First-principles data

Q: What does MS-B86bl give for a monoclinic Ba2AgCu(010) slab (P2_1/m, monoclinic) (9.3 Å thick film)?
A: The work function Φ is 2.27 eV.

Task: estimate the optB88-vdW result for a neutral Pt-on-Ca antisite in CaPtAl (Pbcm) (24-atom cell).
Answer: density of states within about 0.4 eV of the Fermi energy 0.435 states/eV per atom